First-principles data

amorphous InGaZnO4, Ga atom (bonded to 5 O at 1.83 to 2.08 Å), defect-free, quenched sample 4
functional: r2SCAN with semicore states
remark: such values missed their lab check; a learned potential made the glass
nuclear quadrupole coupling constant C_Q of ⁷¹Ga: 16.1 MHz